We ran ωB97X-D3(BJ) on gaseous Ta(NtBu)(NH2)2 (name: diamido(tert-butylimido)tantalum) and found that its center-to-ligand d_min(Ta–N) is 1.766 angstrom, its maximum Ta–N distance (central atom to ligand) is 2.006 angstrom, its smallest N–Ta–N valence angle is 114 deg and its θ_max(N–Ta–N) is 131 deg.

When TaN (space group Fm-3m) (in shear on (111) along [11-2], other stresses relaxed) is calculated with r²SCAN (remark: in r2SCAN the structure is unstable, or nearly so, even before it's strained), the shortest Ta–N bond length at peak stress among bonds present in the unstrained crystal is 2.17 angstrom and the longest Ta-N distance at maximum stress among pairs that are neighbours in the undeformed lattice is 2.22 angstrom.

We ran ωB97X-D3(BJ) on gaseous Ta(NtBu)(NEtMe)2⁺ (singlet, rearranged, cation of: (tert-butylimido)bis(ethylmethylamido)tantalum) and found that its d_min(Ta–N) is 1.749 angstrom.